Calculated properties

LC-ωPBE-D3(BJ)/SMD//B3LYP-D4 predicts that the aqueous cleavage of the Sn-O bond of Sn(CH3)(OH)2-OSn(OH)2CH3 (a cluster model of a tin-oxo resist) by HBr (3 further explicit waters, etchant at 1 mol/L, its parts already together, a path on which the metal first binds the new group) (remark: this method missed its lab check; the change with temperature is unreliable; the metal has fewer neighbors than in many solids, so may react far more easily than its film; the metal may hold too few waters; ωB97M-V's barriers on metals are below measured ones; forms with a further bridge, which can be much lower, were left out) has a log10 of the pseudo-first-order Eyring rate constant per bond in s⁻¹ at 80 °C and 1 mol/L preassociated etchant of 9.5. DLPNO-CCSD(T)/CBS//B3LYP-D4 plus ωB97M-V/SMD solvation predicts that the acidic hydrolysis of GeH3-H with H3O⁺ in aqueous solution (Ge–H bond scission) (3 further explicit waters, etchant at 1 mol/L, direct path with no adduct) (remark: this method missed its lab check; the change with temperature is unreliable; ωB97M-V's barriers for Ge and SiGe are far above those from measured etch rates) has a decadic logarithm of the Eyring–Polanyi rate per bond in s⁻¹ at 80 °C with etchant at 1 mol dm⁻³ of -11.2 and a decadic logarithm of the Eyring–Polanyi rate per bond in s⁻¹ at 160 °C with etchant at 1 mol dm⁻³ of -8.1. r²SCAN-D4/SMD//B3LYP-D4 gives the silicon nitride wet-etch step in which aqueous HF with H3PO4 breaks the Si-N bond of the model cluster Si(NH2)3-N(SiH3)2 (3 further explicit waters, etchant at 1 mol/L, its parts already together, associative path) (remark: this method missed its lab check; the change with temperature is unreliable; probably overstates the barrier, as another protonated group would leave first; rough, as its top isn't a saddle; ωB97M-V's Si-N barriers are far below those from measured etch rates) a log10 of the pseudo-first-order Eyring rate constant per bond in s⁻¹ at 80 °C and 1 mol/L preassociated etchant of -4.0 and a log10 of the pseudo-first-order Eyring rate constant per bond in s⁻¹ at 160 °C and 1 mol/L preassociated etchant of -1.0. ωB97M-V/C-PCM//B3LYP-D4 gives Si-H bond cleavage in Si(SiH3)3-H (Si cluster model) by aqueous F⁻ (1 further explicit water, etchant at 1 mol/L, associative path) (remark: this method missed its lab check; the change with temperature is unreliable; with so few waters the barrier may be far off) a decadic logarithm of the Eyring–Polanyi rate per bond in s⁻¹ at 80 °C with etchant at 1 mol dm⁻³ of -1.6. PBE0-D3(BJ)/SMD//B3LYP-D4 predicts that the oxidation of the Si-Si bond in the Si(OH)3-Si(GeH3)3 cluster (a model for SiGe) by CH3C(O)OOH in aqueous medium (3 further explicit waters, etchant at 1 mol/L, multistep oxidation) (remark: this method missed its lab check; the change with temperature is unreliable) has a decadic logarithm of the Eyring–Polanyi rate per bond in s⁻¹ at 80 °C with etchant at 1 mol dm⁻³ of 0.4. LC-ωPBE-D3(BJ)/SMD//B3LYP-D4 gives Ga–As oxidation by HO2⁻(aq) in GaAs modeled as the Ga(OH)2(H2O)-AsH2 cluster (3 further explicit waters, etchant at 1 mol/L, multistep oxidation) (remark: this method missed its lab check; the change with temperature is unreliable; the metal has fewer neighbors than in many solids, so may react far more easily than its film; the metal may hold too few waters; ωB97M-V's barriers on metals are below measured ones) a decadic logarithm of the Eyring–Polanyi rate per bond in s⁻¹ at 80 °C with etchant at 1 mol dm⁻³ of -4.9. LC-ωPBE-D3(BJ)/SMD//B3LYP-D4 gives the aqueous cleavage of the Si-N bond of Si(SiH3)(NH2)2-NHSiH3 (a cluster model of silicon-rich nitride) by water (helped by H3PO4) (3 further explicit waters, etchant at 1 mol/L, associative path) (remark: this method missed its lab check; the change with temperature is unreliable; probably overstates the barrier, as another protonated group would leave first; another of the molecules may react from a side branch more easily; ωB97M-V's Si-N barriers are far below those from measured etch rates) a decadic logarithm of the Eyring–Polanyi rate per bond in s⁻¹ at 80 °C with etchant at 1 mol dm⁻³ of 6.7 and a decadic logarithm of the Eyring–Polanyi rate per bond in s⁻¹ at 160 °C with etchant at 1 mol dm⁻³ of 6.9. LC-ωPBE-D3(BJ)/SMD//B3LYP-D4 predicts that the aqueous-phase oxidation of the silicon–germanium bond in SiH(GeH3)(OH)-GeH3 (a model cluster for SiGe) using H2O2 as the oxidant along with NH3 (3 further explicit waters, etchant at 1 mol/L, its parts already together, multistep oxidation) (remark: this method missed its lab check; the change with temperature is unreliable; ωB97M-V's barriers for Ge and SiGe are far above those from measured etch rates) has a log10 of the pseudo-first-order Eyring rate constant per bond in s⁻¹ at 80 °C and 1 mol/L preassociated etchant of 1.2.